compound  case  method  remark  isotropic component of the phosphorus-31 hyperfine tensor [MHz]  ³¹P dipolar HFC A$_{dip}$ (A∥ = A$_{iso}$ + 2A_dip) [MHz]
gallium phosphide (GaP)  $\mathrm{v_{Ga}}$–$\mathrm{Si_{Ga}}$, charge 0, spin 1, about Cs symmetry, nucleus: P with 1 Si at 2.23 Å and 2 Ga at 2.38 Å, 3.69 Å from the atom with the most spin  PBEsol on HSE06 geometries  rough, as it's sensitive to the k-mesh; the isotropic part lacks core polarization; in a test radical the isotropic part was over 25% off the all-electron value  51.0  11.6